Simulation summary

When Tl3SbO3 (space group P-3m1, trigonal) is calculated with r²SCAN+rVV10, the formation energy is -0.94 eV per atom.
We ran LDA on P in Si(001) under −4% strain exposed to As at Δμ_As = −0.33 eV and found that its surface energy is 0.702 J/m², its clearing potential is -0.931 eV, its mean surface stress is 1.78 N/m and its distance to a phase boundary is 0.60 eV.